crystal & symmetry & theory & remark & result \\
\hline
Sc$_2$PdCu$_2$ & P4/mbm & DFT-r2SCAN & - & wavelength at the reflectance minimum 510 nm; reflectance at the dip minimum 38 % \\
Ba$_2$Sr$_2$Sn$_{15}$ & R$\bar{3}$m & DFT-r2SCAN & - & spectral reflectance R(λ) at 450 nm 68 %; spectral reflectance R(λ) at 550 nm 69 %; spectral reflectance R(λ) at 633 nm 67 %; spectral reflectance R(λ) at 650 nm 66 % \\
Cs$_2$Zn$_3$GeP$_4$ & C222 & r2SCAN+rVV10 & - & electron band mass 0.28 m_e \\
Sc2ZrPt9 & P4/mmm & DFT-r2SCAN & - & Im ε$_{inter}$ at ħω = 0.5 eV 12; Im ε$_{inter}$ at ħω = 0.75 eV 24; Im ε$_{inter}$ at ħω = 1 eV 17; Im ε$_{inter}$ at ħω = 1.25 eV 18; Im ε$_{inter}$ at ħω = 1.5 eV 21; Im ε$_{inter}$ at ħω = 2 eV 36 \\
Rb$_4$H$_2$BrCl & P2/m & r2SCAN+rVV10 shifted to the HSE06 gap & - & photon energy hν at the 1 per micron onset of direct absorption 4.80 eV; computed absorption onset relative to the band gap 0.40 eV; photon energy hν at the 10 per micron onset of direct absorption 5.01 eV; direct absorption coefficient at 589 nm 0.00 per μm; ideal PCE at 0.5 μm absorber thickness (direct transitions only) 0.0 % \\
ScTiIrGa & P4mm & DFT-r2SCAN & - & wavelength at the reflectance minimum 400 nm; reflectance at the dip minimum 45 % \\
Ca$_2$NbPt$_4$Ge$_3$ & P$\bar{4}$m2 & DFT-r2SCAN & - & N(E$_F$) including spin-orbit coupling 0.64 per eV per atom \\
Lu$_3$Rh$_9$Sn$_3$Si$_2$ & P$\bar{6}$2m & DFT-r2SCAN & - & real part of the dielectric function at 633 nm 0.46; Im(ε) at 633 nm 20 \\
Au$_5$Zn$_4$ & Immm & DFT-r2SCAN & - & mean ε2 over 800–2500 nm (interband only, no Drude term) 38 \\
Sr(VO)$_2$(PO$_4$)$_2$ & Fdd2 & r2SCAN+U & - & electron band mass 2.80 m_e \\
Sc2Co5SnSi2 & P4/mbm & DFT-r2SCAN & - & Sc local moment -0.19 Bohr magnetons; Si local moment -0.03 Bohr magnetons \\
HfZrCoNi & F-43m & DFT-r2SCAN & - & spectral reflectance R(λ) at 450 nm 42 %; spectral reflectance R(λ) at 550 nm 46 %; spectral reflectance R(λ) at 633 nm 51 %; spectral reflectance R(λ) at 650 nm 51 % \\
BiMnVO$_5$ & P$\bar{1}$ & r2SCAN+U & - & electron band mass 3.10 m_e \\
AgAu$_3$Al & P2$_1$/c & DFT-r2SCAN & - & N(E$_F$) including spin-orbit coupling 0.28 per eV per atom \\
Sc$_2$Fe$_5$SnB$_2$ & P4/mbm & DFT-r2SCAN & - & E$_{form}$ -0.18 eV/atom \\
AlCrTaO$_6$ & P4$_2$nm & r2SCAN+U & - & Curie point T$_c$ 19 K; mean-field ordering temperature 25 K; Weiss temperature θ$_W$ 25 K; magnon band width 12 meV; quadratic spin-wave dispersion coefficient 26 meV Å²; A$_{exch}$ 0.23 pJ/m \\
Mg13In3 & Amm2 & DFT-r2SCAN & metallic, and in good metals electrons carry most of the heat & B/G 2.52; longitudinal sound velocity 4.61 km/s; transverse sound velocity 2.35 km/s; average sound speed v$_{avg}$ 2.63 km/s; θ$_{Debye}$ 277 K; amorphous limit of the lattice thermal conductivity 0.65 W/m·K \\
Na$_4$La$_3$ScTe$_8$ & R$\bar{3}$m & r2SCAN+rVV10 & - & occupied Te 5s band center relative to the valence band maximum -9.91 eV; tellurium 5p occupation number per atom 4.8; occupied Te 5p band center relative to the valence band maximum -1.50 eV \\
KCe$_2$Br$_6$ & C2/m & r2SCAN+U & - & hull distance 32 meV atom⁻¹; ρ 3.64 g cm⁻³ \\
CaPd$_6$Si$_4$ & P$\bar{6}$m2 & DFT-r2SCAN & - & Pd–Si nearest-neighbor distance 2.42 Å; Ca–Si nearest-neighbor distance 3.06 Å \\
C$_8$H$_6$F$_3$N$_5$O$_2$ & P$\bar{1}$ & r2SCAN+rVV10 & - & hull distance 286 meV atom⁻¹; energy of cohesion 4.93 eV/atom; ρ 1.79 g cm⁻³ \\
C$_{12}$H$_9$I$_2$N$_3$Pb & Cc & r2SCAN+rVV10 & - & nitrogen 2p occupation number per atom 3.6; occupied N 2p band center relative to the valence band maximum -5.52 eV; hydrogen 1s occupation number per atom 0.6; occupied H 1s band center relative to the valence band maximum -6.88 eV; iodine 5p occupation number per atom 5.5; occupied I 5p band center relative to the valence band maximum -1.46 eV \\
Cu$_2$MgMn$_3$O$_8$ & P4$_3$32 & r2SCAN+U & - & average volume of copper atoms by Bader partitioning 12.2 Å3; average volume of magnesium atoms by Bader partitioning 4.6 Å3; average volume of manganese atoms by Bader partitioning 6.9 Å3; average volume of oxygen atoms by Bader partitioning 11.6 Å3 \\
TiNbPd$_{14}$ & P4/mmm & DFT-r2SCAN & - & spectral reflectance R(λ) at 450 nm 64 %; spectral reflectance R(λ) at 550 nm 65 %; spectral reflectance R(λ) at 633 nm 67 %; spectral reflectance R(λ) at 650 nm 68 % \\